Calculated properties

LDA predicts that Hf2CuCo3 [P63/mmc] (remark: doubtful) has a formation energy from the elements of -0.4 eV/atom.